[MACE-MPA-0 (machine-learned potential)] NbMoCo (space group P3m1): c11 = 240.6 GPa, c12 = 223.0 GPa, c13 = 133.1 GPa, c33 = 298.1 GPa, c44 = 4.57 GPa
[PBEsol+DMFT] Fe3Co2Pt6Ni (space group Amm2), at 3 GPa: highest long-lived on-site d-electron moment in the paramagnetic (PM) phase = 2.608 μ_B, largest instantaneous d-shell moment m_inst = 2.834 μ_B
[DFT (LDA)] palladium disulfide (space group Pnnm), (100)-plane biaxial strain: +2.4%: density of states N(E) averaged over approximately EF ± 0.2 eV = 0.554 states/eV per atom
[DFT-r2SCAN] ZrTaMo4 (space group Cmmm): mean atomic volume = 16.9 Å³ per atom
[DFT-PBEsol] MgHgGe2P4 (space group I-4), -1.2% uniaxial strain along [001]: mh* (harmonic average over directions) = 0.231 m₀, median of the optical transition energies = 3.451 eV, total energy per atom referenced to zero strain = 0.545 meV atom⁻¹, uniaxial tensile stress (negative in compression) = -0.617 GPa
[GLLB-SC] CaGa4O7 (space group C2/c), +1.6% uniaxial deformation along [100]: computed min. direct gap = 5.367 eV
[mBJ] K2NiF4-type calcium orthogermanate (space group I4/mmm): median of the optical transition energies = 10.87 eV
[DFT-PBEsol] CaBiSe2F (space group P4/nmm): enthalpy of formation = -1.73 eV/atom
[DFT-HSE06] NaAu3ZrTe4 (space group P-42m), (100)-plane biaxial strain: -1.2%: mean atomic volume = 30.4 Å³ per atom
[LAK] NiPtAuZn (space group P4/mmm), spin-restricted (remark: doubtful: it includes the strain energy of another functional's geometry): E − E(FM start) = 88.26 meV per Ni atom
[mBEEF] Cd2Zn2Se3Te (space group C2), -0.5% biaxial strain in the (001) plane (remark: doubtful: the result may have an error that comes from the set-up or the analysis): mh* (harmonic average over directions) = 0.266 m₀
[LDA (VWN)] Fe3IrN (space group Pm-3m): magnetization M = 1.32 μ_B/atom